Calculated properties

1. InGaZnO4 [P2/m], Al on Ga's site next to a vacancy of O, an ordered alloy: PBE0 transition level above valence band (+2/0) 2.93 eV
2. m-VLaO4, vanadium-on-La antisite defect: DFT-HSE06 (remark: further charges may be stable) transition level above valence band (+3/+2) 0.30 eV, transition level below conduction band (+3/+2) 4.85 eV, transition level above valence band (+2/0) 2.25 eV, transition level below conduction band (+2/0) 2.90 eV, transition level above valence band (0/-1) 3.52 eV, transition level below conduction band (0/-1) 1.63 eV
3. Ga2GeSe [I-42d], Fe dopant on a Ga site: r2SCAN with HSE06 band edges (remark: further charges may be stable) transition level above valence band (0/-1) 0.72 eV, transition level below conduction band (0/-1) 0.47 eV
4. CdCu2GeSe3S [Cm], Mg dopant on a Cu site: DFT-HSE06 transition level above valence band (+1/0) 1.01 eV, transition level below conduction band (+1/0) 0.01 eV
5. half-Heusler PtTiGe [F-43m], Ge monovacancy: DFT-HSE06 transition level above valence band (+2/+1) 0.45 eV, transition level below conduction band (+2/+1) 1.18 eV, transition level above valence band (-1/-2) 1.07 eV, transition level below conduction band (-1/-2) 0.56 eV, transition level above valence band (-2/-3) 1.09 eV, transition level below conduction band (-2/-3) 0.53 eV
6. rock-salt BaTe [Fm-3m], Na on Ba's site: DFT-HSE06 (remark: further charges may be stable) transition level above valence band (+1/-1) 0.12 eV, transition level below conduction band (+1/-1) 2.18 eV
7. TaZn2N3 [Cmc2_1], N monovacancy, site 8b, x/a = 0.16, y/b = 0.17, z/c = 0.38: DFT-HSE06 transition level above valence band (0/-1) 3.00 eV, transition level below conduction band (0/-1) 0.49 eV, transition level above valence band (-1/-2) 3.37 eV, transition level below conduction band (-1/-2) 0.13 eV
8. geikielite (MgTiO3) [R-3], Ti vacancy: r2SCAN with HSE06 band edges transition level above valence band (-3/-4) 2.74 eV, transition level below conduction band (-3/-4) 2.57 eV
9. o-HfO2 [Pca2_1], Sr dopant on a Hf site: DFT-r2SCAN (remark: the host may rearrange around Sr_Hf(+1)) transition level above valence band (+1/0) 0.07 eV
10. diamond cubic Si [Fd-3m], N on Si's site next to interstitial Ni: DFT-r2SCAN (remark: the host may rearrange around N_Si–Ni_i(0); the host may rearrange around N_Si–Ni_i(-1)) transition level above valence band (0/-1) 0.30 eV
11. Al2CS [P-4m2], Mg dopant on an Al site: DFT-HSE06 transition level above valence band (0/-1) 0.87 eV, transition level below conduction band (0/-1) 0.31 eV
12. Ga3ScN4 [Cm], N monovacancy, Wyck. 2a, frac. coords. 0.06 0 0.71: r2SCAN with HSE06 band edges (remark: further charges may be stable) transition level above valence band (+3/+2) 0.64 eV, transition level below conduction band (+3/+2) 2.75 eV, transition level above valence band (+2/+1) 0.91 eV, transition level below conduction band (+2/+1) 2.48 eV, transition level above valence band (+1/0) 2.71 eV, transition level below conduction band (+1/0) 0.68 eV
13. zinc-blende ZnS [F-43m], interstitial H: DFT-r2SCAN transition level above valence band (+1/-1) 1.70 eV
14. wurtzite ZnO [P6_3mc], vacancy–Si defect pair (V(O)–Si(Zn)): DFT-r2SCAN (remark: Si_Zn–v_O(+4) may not be converged) transition level above valence band (+4/+2) 0.44 eV
15. Zn3HgTe4 [Pmn2_1], Te-on-Hg antisite defect: DD-RSH-CAM (remark: further charges may be stable) transition level above valence band (+2/+1) 0.12 eV, transition level below conduction band (+2/+1) 1.92 eV, transition level above valence band (+1/0) 0.35 eV, transition level below conduction band (+1/0) 1.70 eV, transition level above valence band (0/-2) 1.36 eV, transition level below conduction band (0/-2) 0.68 eV
16. MgPt3O6 [Cmmm], F on O's site, site 4j at 0 0.15 0.5: r2SCAN with HSE06 band edges (remark: further charges may be stable) transition level above valence band (+1/-1) 0.58 eV, transition level below conduction band (+1/-1) 0.75 eV